Formula	Space group	Case	Method	Remark	Result
MoPAs	C2/m	neutral Mo-on-As antisite, 36-atom cell	GGA-PBEsol	-	density of electronic states g(E) within roughly 0.4 eV on either side of the Fermi level 0.406 states/eV per atom
Hf2CoAl8	P4/mmm	neutral Al vacancy (site 1 of 3), 33-atom cell	HSE12	-	density of electronic states g(E) within roughly 0.4 eV on either side of the Fermi level 0.248 states/eV per atom
Al4InN5(100) slab	I-4	3.5 Å film	r²SCAN+SOC	-	E_vac − E_VBM 5.9 eV
PtZrSe2Te2	P-3m1	-	HISS	-	density of electronic states g(E) within roughly 0.4 eV on either side of the Fermi level 0.172 states/eV per atom
Zr2CuZn6	P-3m1	(10-10) surface, 9.3 Å film	r²SCAN	-	average nearest-neighbor distance 2.511 Å; film thickness (nucleus to nucleus) 7.684 Å; shortest interatomic contact 2.370 Å
UK2O4	I4/mmm	-	r²SCAN	-	computed largest spacing between adjacent energy levels near the Fermi level 2.235 eV; computed HOMO-LUMO energy gap ΔEHL 2.235 eV
SrBa(10-10) slab	P-3m1	7.4 Å film	GGA-PBEsol	doubtful	density of electronic states g(E) within roughly 0.2 eV on either side of the Fermi level 2.123 states/eV per atom
Zr2Co	I4/mcm	Hf substituting for Zr, 1 in 16	HSE	-	substitutional energy 0.0 eV
Os4Sb4Te3S	P1	-	HSE	-	average bond length from S to its 4 closest atoms 2.528 Å
CaFeSbO5	C2/c	neutral Xe interstitial, 32-atom cell	r²SCAN+rVV10	-	net spin magnetisation per cell 0.000 μ_B; maximum local spin moment 3.881 μ_B
SnAlAu2Ba	P4/nmm	neutral Sn_Au defect (4-fold site), 30-atom cell, from the pure elements	r²SCAN	doubtful: a label or description may not fit the structure that was computed	formation enthalpy 0.6 eV
Cu2USi2(100) slab	I4/mmm	7.8 Å film	MACE-MPA-0 (machine-learned potential)	-	surface energy per unit area 1.7 J m⁻²